First-principles data

## interstitial C near the interface of SiO2 on the polar faces of 4H-SiC (model 3), 3.6 Å into the 4H-SiC from interface 2, the C face, (000-1), of 4H-SiC against SiO2, bonded to 1 C + 3 Si at charge +2, bonded to 1 C + 3 Si at charge -2
hybrid DFT (HSE06) results
remark: one site in one model; shallow levels aren't counted; includes a wider rearrangement of the stack; its depth differs with its charge
most stable defect charge state at the valence-band edge of 4H-SiC: 2 e
stable charge state at the CBM of 4H-SiC: -2 e